| Formula | Symmetry | Case | Method | Remark | Result |
|---|---|---|---|---|---|
| rhombohedral SnSi$_3$C | R3m | (11$\bar{2}$0) surface plane, 7.4 Å thick film | PBEsol | doubtful: the cell isn't fully relaxed | work function Φ 4.6 eV |
| orthorhombic Zr$_4$Co | Ibam | (010) surface plane, 6.3 Å thick film | LDA | doubtful: it includes the strain energy of another functional's geometry | E$_{surf}$ 1.8 J m-2 |
| rhombohedral CaZrP$_2$ | R3m | - | PBEsol | - | bulk modulus B$_0$ 85 GPa |
| monoclinic PbSn$_4$Se$_5$ | C2/m | (100) surface plane, 6.1 Å thick film | LDA | doubtful: the cells may differ in a second way, such as a distortion that only some of them made, so their differences needn't come from the stated change | ionization potential 5.0 eV |
| triclinic ordered Sb$_2$S$_{1.5}$Te$_{1.5}$ | P1 | Pb$_{\mathrm{Sb}}$ center (next to 2 S), substitution level 1/12 | PBEsol | - | unit-cell parameter a 7.172 Å; lattice constant b 7.020 Å; lattice parameter c 8.300 Å; average distance from the dopant site to its 2 nearest neighbors 2.695 Å; lattice volume change on a per-atom basis -3.070 % |
| orthorhombic BaLa$_3$Sr$_4$Zn$_2$ | Amm2 | - | r2SCAN | - | calculated density 4.080 g/cm³; mean NN distance 3.510 Å; unit-cell parameter a 5.624 Å; lattice constant b 5.623 Å; lattice parameter c 26.65 Å; avg. distance from Ba to its 13 NNs 3.890 Å |
| monoclinic Sn$_3$Pt$_2$S$_{10}$ | C2/m | Cl$_{\mathrm{S}}$ center (site 1 of 5), substitution level 1/30 | r2SCAN+D3(BJ) | - | substitutional energy 0.2 eV |
| Nb3Ir | Pm-3n | Lu substituting for Nb, 4.17% Lu | HSE06 | - | near-Fermi-level density of states (DOS, window half-width ≈ 0.4 eV) 0.446 states/eV per atom |
| tetragonal TiNiAg | I4mm | - | PBEsol | - | formation enthalpy -0.2 eV/atom |
| tetragonal Ti$_3$Co$_5$B$_2$ | P4/mbm | neutral C$_{\mathrm{i}}$ center, simulation box of 40 atoms | r2SCAN | - | maximum host-atom displacement Δr$_{max}$ 0.300 Å |
| hexagonal Ca$_3$Mg$_3$In$_2$Ga | P$\bar{6}$2m | (10$\bar{1}$0) surface plane, 20.6 Å thick film | r2SCAN+D3(BJ)-ATM | - | work function Φ 3.2 eV |
| SnHfSi2O7 | C2 | Ge substituting for Si, 25% Ge | LDA | doubtful: the cells may differ in a second way, such as a distortion that only some of them made, so their differences needn't come from the stated change | computed largest E$_g$ near the Fermi energy 3.031 eV; computed HOMO-LUMO energy gap ΔE$_{HL}$ 3.031 eV |